Simulation summary

Task: estimate the DFT (r2SCAN) result for orthorhombic Mg3MnO4 (space group Pmmm, #47) (+0.8% biaxial strain in the (010) plane).
Answer: V/N 9.8 Å³ per atom

Task: estimate the GAM result for Rb2K2MgBi2 (space group R-3m).
Answer: V/N 54.5 Å³ per atom

Q: What does hybrid DFT (HSE06) give for DyOF (space group R-3m)?
A: The V/N is 13.3 Å³ per atom.

Q: What does DFT (PBEsol) give for Hf2Co (space group I4/mcm)?
A: The V/N is 17.2 Å³ per atom.

Task: estimate the rev-vdW-DF2 result for rhombohedral Pb2GeBr6 (space group R-3m, #166).
Answer: V/N 33.8 Å³ per atom

Task: estimate the r²SCAN+SOC result for orthorhombic La2BiTe (space group Cmme, #67).
Answer: V/N 35.5 Å³ per atom

Q: What does DFT (PBEsol) give for orthorhombic Ag2ZnGeS2Se2 (space group Fmm2, #42)?
A: The V/N is 22.5 Å³ per atom.

Q: What does DFT (PBEsol) give for monoclinic BaSr2S3 (space group C2/c, #15)?
A: The V/N is 28.4 Å³ per atom.